DFT results

r2SCAN+rVV10 predicts that a gain peak (mostly the antisymmetric N-H stretch of NH2 bonded to Si) in the infrared difference spectrum (after less before, reacting groups only, field normal to the surface, 20 cm-1 line width) of the step N-H* + HfCl4 → N-HfCl3* + HCl on α-cristobalite SiO₂(101) surface with 4.9 NH₂/nm² (1.6 nm² cell) (remark: such values missed their lab check in r2SCAN+rVV10; one of several forms of this termination; the product may have lower forms) has a harmonic vibrational wavenumber ν̃ of 3556 1/cm.